DFT results

[DFT-LDA] 1T-HfSe2, (0001) biaxial strain, ε∥ = +3%, ε⊥ = 0: strain energy = 17.10 meV per atom, mean in-plane normal stress in the tension-positive convention = 4.068 GPa, harmonic average of the effective mass of holes over crystal directions = 0.433 m0
[MACE-MPA-0 (machine-learned potential)] Co3PO4F3 (R3) (remark: doubtful: it relaxed to a cell whose proportions differ from the given one's by over 8%): atomic volume = 16.4 Å^3/atom